According to LC-ωPBE-D3(BJ)/SMD//B3LYP-D4, H3PO4 attack on a Si(OSiH3)F2-OSiH3 cluster representing SiO2 with Si–O bond rupture in aqueous medium (3 additional explicit H₂O, etchant at 1 mol L⁻¹, associative reaction path) (remark: this method missed its lab check) has a free-energy difference at 25 °C (first intermediate, an adduct, minus separated reactants) of 26.3 kJ/mol, a Gibbs free energy of the second transition state (H transfer) relative to the separated reactants at 25 °C of 46.7 kJ/mol, a free energy of intermediate 2 (an adduct) with respect to the isolated reactants at 25 °C of 48.1 kJ/mol and a Gibbs energy of the third reaction intermediate (adduct) minus the summed Gibbs energies of the individual reactants at 25 °C of 54.1 kJ/mol.
At the ωB97M-V/C-PCM//B3LYP-D4 level, H3PO4 attack on a Ge(OH)3-OSiH3 cluster representing oxidized SiGe with Ge–O bond rupture in aqueous medium (6 additional explicit H₂O, etchant at 1 mol L⁻¹, associative reaction path) (remark: this method missed its lab check) shows a Gibbs free energy barrier at 25 °C (largest rise from the reactants or any preceding minimum) of 63.4 kJ/mol and a log10 of the per-bond transition state theory rate in s⁻¹ at 25 °C in 1 M etchant of 1.7.
At the DD-RSH-CAM level, a Li dopant on an In site in ordered In0.125Al0.875N (Cm, No. 8) (alloy with an ordered atomic arrangement) shows an E(-/2-) - E_VBM of 2.43 eV and an E_CBM - E(-/2-) of 2.79 eV.
At the r2SCAN molecular dynamics level, one impact of a neutral 50 eV Ar atom on fluorinated monoclinic HfO2(-111) surface with 18.3 F atoms per nm² (incident along the normal, aimed at a point 0.1 Å from the middle of the widest gap between the top atoms, on a line that passes 1.73 Å from F 1.0 Å above the top and 1.85 Å from F 0.3 Å above the top, slab at 0 K) (remark: the total energy wasn't well conserved; one trajectory, not a mean) shows a kinetic energy of the retained atoms at the end of the 534 fs run of 7.35 eV, a rise in the system's potential energy when the run ends at 534 fs of 10.53 eV and a heat carried away to the surrounding material via damping during the entire 534 fs simulation of 19.00 eV.
At the HSE06 (partly with r2SCAN force constants) + T-matrix and Boltzmann transport level, F on Se's site in zinc-blende ZnSe (F-43m) (charge +1, F relaxed off the site, no free-carrier scattering, 1e20 defects/cm³) (remark: the same calculation in r2SCAN missed its lab check on dopants that give free carriers; the defect's scattering is probably a little low) shows a mean phonon relaxation rate due to defect scattering at 0.5 THz of 0.50 ns⁻¹, a mean phonon relaxation rate due to defect scattering at 1 THz of 18 ns⁻¹, a mean phonon relaxation rate due to defect scattering at 1.5 THz of 74 ns⁻¹, a mean phonon relaxation rate due to defect scattering at 2 THz of 65 ns⁻¹ and a mean phonon relaxation rate due to defect scattering at 3 THz of 69 ns⁻¹.
According to DFT-r2SCAN, an O atom (bonded to 1 In and 3 Zn; 3.35 Å from the defect) at an O vacancy (charge 0; the missing O was bonded to 4 Zn; nearest metals Zn at 1.6 Å, Zn at 1.7 Å, Zn at 1.8 Å, Zn at 1.8 Å and Ga at 3.5 Å) in a-InGaZnO (In:Ga:Zn = 1:1:4) (remark: such values missed their lab check; a learned potential made the glass) has an electric quadrupole coupling constant C_Q of the O-17 nucleus of -2.80 MHz and a quadrupolar asymmetry of 0.86.
According to DFT-r2SCAN, a Mg dopant on a Ga site complexed with a Ge dopant on a Ga site in β-gallium(III) oxide (C2/m, No. 12) (charge 0, on the Ga site with 4 O at 1.84 to 1.87 Å and the Ga site with 6 O at 1.94 to 2.07 Å, atom: O with 1 Ge at 1.74 Å, 1 Ga at 1.98 Å and 1 Mg at 2.08 Å, 1.7 Å from the defect) has a ground-state Bader charge of O of -1.32 e and a shift in the QTAIM atomic charge of O from its value in the defect-free crystal of -0.02 e.
According to rev-vdW-DF2, adsorbed SiHI2 on NiSi(111) (mixed Ni/Si termination, Cl precoverage 6.9 nm⁻²) (supercell area of 1.16 nm²) (remark: this method missed its lab check on clean surfaces) has an E_form (ref. HI(g), SiH4(g), H2(g)) of -1.56 eV.
According to r2SCAN on HSE06 geometries, vanadium (V, which isn't a vacancy) on Si's site next to interstitial F in 4H-SiC (P63mc) (4H polytype, charge -1, spin 1/2, on the hexagonal site of Si, about Cs symmetry) has a total spin population on the C atoms of -0.07 electrons, a total spin population on the F atoms of 0.01 electrons, a total spin population on the Si atoms of 0.07 electrons and a total spin population on the V atoms of 0.99 electrons.
At the DFT-HSE06 level, interstitial O in amorphous In-Ga-Zn oxide (In:Ga:Zn = 1:4:1) (at a site where it rests at charge 0 as a peroxide ion, with O bonded to Ga at 1.94 Å, In at 2.22 Å, and O bonded to Ga at 1.93 Å, Ga at 2.27 Å) (remark: a learned potential made the glass; not checked against measurements, and a related check on crystals missed; a single hole may be bound too weakly; one site in one model; a lower form of another sort isn't counted) shows a U_eff of -0.60 eV.
At the r2SCAN+rVV10 level, Mn adatom at a close-packed V(110) step (remark: the program warned about an electronic state; functionals disagree on its spin) shows an energy change for attachment to the step from the lower terrace, relative to the terrace site of -0.321 eV.
At the DFT-HSE06 level, a Ti dopant on a Zr site complexed with a C dopant on an O site in monoclinic zirconium dioxide (charge -1, spin 1/2, on the O site with 4 Zr at a mean 2.21 Å, about C1 symmetry, nucleus: Ti with 6 O at 1.91 to 2.42 Å and 1 C at 1.99 Å, part of the defect, 1.99 Å from the atom with the most spin) (remark: this charge is never the stable one) shows an atomic spin population (Voronoi partitioning) of -0.029 electrons, a PAW-sphere s spin population of the atom of -0.001 electrons, a p-projected spin magnetization within the atom's PAW sphere of -0.001 electrons and a N_d↑ − N_d↓ in the atom's PAW sphere of -0.032 electrons.